{"formula": "cubic Rb2LiDyBr6", "sg": "Fm-3m", "case": "conduction electrons", "xc": "HSE06", "S (300 K, doping 1e+18 cm⁻³) [uV/K]": -647, "S (300 K, doping 1e+19 cm⁻³) [uV/K]": -449, "S (300 K, doping 1e+20 cm⁻³) [uV/K]": -258, "S (300 K, doping 1e+21 cm⁻³) [uV/K]": -108}